r²SCAN+rVV10 with HSE06 band edges predicts that P6/mmm YGa2(0001) on P-3m1 Ge2As2Te5(0001), fit 2 (remark: this method failed a lab check: a barrier's change between two metals on one substrate) has an n-type Schottky barrier of -0.160 eV and a p-type Schottky barrier of 0.611 eV.
r²SCAN+rVV10 with HSE06 band edges gives a hexagonal NiSb(10-11) contact to rhombohedral MoS2(0001) (remark: this method failed a lab check: a barrier's change between two metals on one substrate) an n-type Schottky barrier of 0.591 eV and a p-type Schottky barrier of 0.819 eV.
r²SCAN+rVV10 with HSE06 band edges gives a hexagonal C(0001) contact to stannite Ag2ZnSnS4(110) (remark: this method failed a lab check: a barrier's change between two metals on one substrate) an n-type Schottky barrier of -0.117 eV and a p-type Schottky barrier of 1.44 eV.
r²SCAN+rVV10 with HSE06 band edges predicts that a hexagonal Zn(0001) contact to tetragonal KN3(100) (remark: this method failed a lab check: a barrier's change between two metals on one substrate) has an n-type Schottky barrier of 2.58 eV and a p-type Schottky barrier of 2.94 eV.
r²SCAN+rVV10 with HSE06 band edges gives Fm-3m Au(111) on P-4m2 Si3Ge(112) [diamond structure (110)] (remark: this method failed a lab check: a barrier's change between two metals on one substrate) an n-type Schottky barrier of 0.566 eV and a p-type Schottky barrier of 0.259 eV.
r²SCAN+rVV10 with HSE06 band edges gives an orthorhombic W2C(010) contact to monoclinic InTaO4(010) (remark: this method failed a lab check: a barrier's change between two metals on one substrate) an n-type Schottky barrier of 1.23 eV and a p-type Schottky barrier of 4.13 eV.
r²SCAN+rVV10 with HSE06 band edges predicts that Pnma SrNbO3(100) on F-43m AlAs(110) (remark: this method failed a lab check: a barrier's change between two metals on one substrate) has an n-type Schottky barrier of 0.754 eV and a p-type Schottky barrier of 1.23 eV.
r²SCAN+rVV10 with HSE06 band edges predicts that Fm-3m NbN(100) on Fm-3m LiI(100) (remark: this method failed a lab check: a barrier's change between two metals on one substrate) has an n-type Schottky barrier of 2.02 eV and a p-type Schottky barrier of 2.94 eV.
r²SCAN+rVV10 with HSE06 band edges gives monolayer WSe2 on MoSi2(110) (remark: this method failed a lab check: a barrier's change between two contacts, against spectra) an n-type Schottky barrier of 0.568 eV and a p-type Schottky barrier of 1.18 eV.
r²SCAN+rVV10 with HSE06 band edges gives Fm-3m NbN(100) on R3m MoS2(0001) (remark: this method failed a lab check: a barrier's change between two metals on one substrate) an n-type Schottky barrier of 0.343 eV and a p-type Schottky barrier of 1.07 eV.
r²SCAN+rVV10 with HSE06 band edges predicts that P63/mmc Ta4AlC3(0001) on F-43m ZnS(100), fit 2 (remark: this method failed a lab check: a barrier's change between two metals on one substrate) has an n-type Schottky barrier of 1.71 eV and a p-type Schottky barrier of 1.70 eV.
r²SCAN+rVV10 with HSE06 band edges gives a cubic TiW(110) [bcc (110)] contact to tetragonal Cu2HgGeS4(110) (remark: this method failed a lab check: a barrier's change between two metals on one substrate) an n-type Schottky barrier of 0.266 eV and a p-type Schottky barrier of 0.817 eV.
r²SCAN+rVV10 with HSE06 band edges predicts that monolayer PtS2 on ZrSiSe (remark: this method failed a lab check: a barrier's change between two contacts, against spectra) has an n-type Schottky barrier of 0.787 eV and a p-type Schottky barrier of 1.86 eV.
r²SCAN+rVV10 with HSE06 band edges predicts that P4/mmm MnPt(001) on F-43m ZnSe(100) (remark: this method failed a lab check: a barrier's change between two metals on one substrate) has an n-type Schottky barrier of 1.32 eV and a p-type Schottky barrier of 1.02 eV.
r²SCAN+rVV10 with HSE06 band edges gives a cubic ScAs(100) contact to hexagonal MoS2(0001) (remark: this method failed a lab check: a barrier's change between two metals on one substrate) an n-type Schottky barrier of 0.272 eV and a p-type Schottky barrier of 1.17 eV.
r²SCAN with HSE06 band edges gives a RuAl/AlGaAs2(110) Schottky junction (remark: this method failed a lab check: a barrier's change between two contacts on one III–V crystal; this method failed a lab check: a barrier's change between two nitrides or other such compounds on Si or Ge) an n-type Schottky barrier of 0.837 eV and a p-type Schottky barrier of 0.902 eV.
r²SCAN with HSE06 band edges predicts that Sc on ZnTe(001) (remark: this method failed a lab check: a barrier's change between two contacts on one III–V crystal; this method failed a lab check: a barrier's change between two nitrides or other such compounds on Si or Ge) has an n-type Schottky barrier of 1.06 eV and a p-type Schottky barrier of 0.895 eV.
r²SCAN+rVV10 with HSE06 band edges predicts that a hexagonal YB2(10-11) contact to orthorhombic LaYO3(100) (remark: this method failed a lab check: a barrier's change between two metals on one substrate) has an n-type Schottky barrier of 1.87 eV and a p-type Schottky barrier of 4.49 eV.
r²SCAN with HSE06 band edges gives a Co/CdTe(001) Schottky junction (remark: this method failed a lab check: a barrier's change between two contacts on one III–V crystal; this method failed a lab check: a barrier's change between two nitrides or other such compounds on Si or Ge) an n-type Schottky barrier of 0.909 eV and a p-type Schottky barrier of 0.334 eV. In the lab, Co on CdTe shows a Schottky barrier for electrons of 0.7 eV (single crystal, n-type, chemically etched (Br in methanol) surface, approximate, I-V).
r²SCAN+rVV10 with HSE06 band edges gives a fcc Co(110) contact to zinc-blende ZnTe(110) (remark: this method failed a lab check: a barrier's change between two metals on one substrate) an n-type Schottky barrier of 0.987 eV and a p-type Schottky barrier of 1.05 eV.
r²SCAN+rVV10 with HSE06 band edges gives PtSe2 monolayer contacted by TaSe2 (remark: this method failed a lab check: a barrier's change between two contacts, against spectra) an n-type Schottky barrier of 1.26 eV and a p-type Schottky barrier of 0.482 eV.
r²SCAN+rVV10 with HSE06 band edges predicts that Fm-3m Pt(110) on Fd-3m MgSc2S4(110) (remark: this method failed a lab check: a barrier's change between two metals on one substrate) has an n-type Schottky barrier of 0.706 eV and a p-type Schottky barrier of 1.90 eV.
r²SCAN+rVV10 with HSE06 band edges predicts that P63/mmc Hf(0001) on Fm-3m CaS(100) (remark: this method failed a lab check: a barrier's change between two metals on one substrate) has an n-type Schottky barrier of 0.562 eV and a p-type Schottky barrier of 2.83 eV.
r²SCAN with HSE06 band edges gives a Zr3Si2/Si(100) Schottky junction an n-type Schottky barrier of 0.184 eV and a p-type Schottky barrier of 0.935 eV.